BaPtAuBiSb (P21/m) by r²SCAN+D3(BJ)+SOC → N(E) within ~0.2 eV of E$_{F}$ 0.324 states/eV per atom